Compound; Symmetry; System; Method; Remark; E_f [eV per atom]; experimental value
tetragonal Al2YLaO6; I-42m; -; DFT (LDA); doubtful: it includes the strain energy of another functional's geometry; -3.7; -
tetragonal V3La2Li2O10; I4/mmm; -; PBE+U; -; -2.9; -
trigonal Zn3SSe2; P-3m1; -; DFT (r2SCAN); -; -0.6; -
rhombohedral GaAl2InS6; R3; -; MACE-MPA-0 (machine-learned potential); -; -0.7; -
rhombohedral Cd4MgO5; R3m; -; DFT (r2SCAN); doubtful: it includes the strain energy of another functional's geometry; -1.5; -
orthorhombic CsCNS; Pnma; -; PBE+D3(BJ); doubtful: it includes the strain energy of another functional's geometry; -0.5; formation enthalpy -50 kcal/mol (298 K, thiocyanate)
rhombohedral In4Ni3Pt; R3; -; DFT (PBE); -; -0.2; -
monoclinic As2Sb2Se3Te3; Cm; -; r²SCAN+D3(BJ); doubtful: it includes the strain energy of another functional's geometry; -0.1; -
rhombohedral WS2; -; -; DFT (r2SCAN); doubtful: it includes the strain energy of another functional's geometry; -0.9; WS2 (P63/mmc): formation enthalpy -62 kcal/mol (298 K)
orthorhombic V2Zr3Si3; Cmcm; -; DFT (PBE); -; -0.7; -
tetragonal HfZrO4; P-4m2; -; DFT (LDA); -; -3.9; -
alpha-quartz-type GaAsO4; -; -; SevenNet-0+D3(BJ) (machine-learned potential); -; -1.5; formation enthalpy -240.6 kcal/mol (298 K)
orthorhombic NbTiHf2N4; Pmmm; -; DFT (PBEsol); -; -1.8; -
AlB2P2As; I-4m2; -; DFT (PBE); -; -0.2; -
cubic SnIn7Ag4; P-43m; -; DFT (PBE); -; 0.0; -
hexagonal ReZrS2Te2; P-6m2; -; DFT (LDA); doubtful: it includes the strain energy of another functional's geometry; -0.7; -
orthorhombic InEuBa2P3; Pnma; -; PBE+U; -; -1.0; -
Co2AgAl3; Cm; -; DFT (PBE); -; -0.2; -
monoclinic Sn5ZnO6; Cm; -; r²SCAN+rVV10; doubtful: it includes the strain energy of another functional's geometry; -1.4; -
2H-SnS2; P-3m1; -; LAK; doubtful: it includes the strain energy of another functional's geometry; -0.5; formation enthalpy -153.6 kJ/mol (hexagonal, 298.15 K)
FeCoNi2B4; Cm; -; MACE-MPA-0 (machine-learned potential); -; -0.3; -
monoclinic Zn4SbB3O10; Cm; -; MACE-MPA-0 (machine-learned potential); -; -1.9; -
eta-InCu2; P6_3/mmc; -; PET-MAD-S 1.6 (machine-learned potential); -; 0.1; formation enthalpy -24 kJ/mol (η)
trigonal Co3Fe; P-3m1; P-3m1-ordered, unlike-pair fraction 25%; MACE-MPA-0 (machine-learned potential); -; 0.1; -